crystal & symmetry & theory & theoretical smallest direct gap [eV] \\
\hline
rhombohedral Li$_{4}$AgCuSb$_{2}$ & R3m & PBE0+D3(BJ)-ATM & 1.771 \\